Calculated properties

Q: What does DFT-PBE give for OsHf3 (Pm-3m, no. 221)?
A: The E_f is -0.01 eV atom⁻¹.

In the lab, Na3RhCl6 (phase not stated) shows a formation enthalpy of -1555.2 kJ/mol.
Q: What does DFT-r2SCAN give for sodium hexachlororhodate(III) (Na3RhCl6) (P-31c, no. 163)?
A: The E_f is -1.60 eV atom⁻¹.

Q: What does DFT-r2SCAN give for BiYF6 (Pmn21, no. 31)?
A: The E_f is -3.54 eV atom⁻¹.

Task: estimate the DFT-r2SCAN result for WC-type ZrSe (P-6m2).
Answer: E_f -1.55 eV atom⁻¹

Q: What does DFT-r2SCAN give for ScTi2As3Se6 (P-31m)?
A: The E_f is -1.03 eV atom⁻¹.

Q: What does DFT-r2SCAN give for SnPtTm (P-62m, no. 189)?
A: The E_f is -1.19 eV atom⁻¹.

Q: What does DFT-r2SCAN give for CeMg2Si2-type Pd2BaAs2?
A: The E_f is -0.85 eV atom⁻¹.

Measurements on Pt3O4 (phase not stated) find a formation enthalpy of -171 kJ/mol.
Task: estimate the r2SCAN+rVV10 result for platinum(II,IV) oxide (Pt3O4) (Pm-3n, no. 223).
Answer: E_f -0.59 eV atom⁻¹

Task: estimate the DFT-r2SCAN result for BAs (R3m).
Answer: E_f -0.10 eV atom⁻¹

In experiments on SiS2 (Ibam), the formation enthalpy is -250.6 kJ/mol (298 K).
Task: estimate the DFT-r2SCAN result for orthorhombic silicon disulfide.
Answer: E_f -0.76 eV atom⁻¹

Q: What does DFT-r2SCAN give for Sr2GaSbO6 (Fm-3m)?
A: The E_f is -2.46 eV atom⁻¹.

Task: estimate the DFT-r2SCAN result for Au2PdSc (I4/mmm, no. 139).
Answer: E_f -0.76 eV atom⁻¹